DFT results

WMo3Te8 in Imm2
functional: optB88-vdW
remark: doubtful
electron effective mass: 0.53 m_e

In₅GaP₅As in P3m1
functional: r2SCAN+SOC
electron effective mass: 0.08 m_e

Sc₂InAlN₄ in R3̄m
functional: r2SCAN
electron effective mass: 0.55 m_e

ScInNb2O8 in P2
functional: PBEsol
electron effective mass: 1.82 m_e

Ag4ZrTe3S in Cm
functional: r2SCAN
electron effective mass: 0.64 m_e

Cs2SrCaBr6 in Fm-3m
functional: PBEsol
electron effective mass: 0.34 m_e

K2TiWN4 in I-4
functional: r2SCAN
electron effective mass: 0.75 m_e

FrAuSe in Cmcm
functional: r2SCAN+D3(BJ)-ATM
electron effective mass: 0.27 m_e

CaMg₂ZnBi₂N₆ in P1
functional: LDA
remark: doubtful: the gap is so narrow that the bands may be inverted
electron effective mass: 0.08 m_e

Na2CaHfTe4 in P2/m
functional: revTPSS
remark: doubtful
electron effective mass: 0.35 m_e

SbP₃O₄F₄ in P1
functional: rVV10
remark: doubtful
electron effective mass: 1.48 m_e

Al₂B₄As₃Sb₃ in P3m1
functional: r2SCAN+SOC
electron effective mass: 0.17 m_e